compound	symmetry	case	theory	mean radial displacement of the defect's first coordination shell (positive outward) [angstrom]	greatest distance moved by any host atom [angstrom]
monoclinic TeSe2	C2	neutral tellurium on the selenium site, 24-atom host supercell	r2SCAN+D3(BJ)	0.081	0.091
HfTi3C2	P63/mmc	neutral Ti-on-Hf antisite, 48-atom cell	r²SCAN	-0.014	0.032
RbEuO2	R-3m	neutral Eu vacancy, 28-atom cell	PBEsol	0.398	0.413
tetragonal La2Pd3AgGe4 (lanthanum palladium silver germanide)	P-4m2	neutral germanium on the palladium site (5-fold site), 30-atom host supercell	r²SCAN	0.070	0.163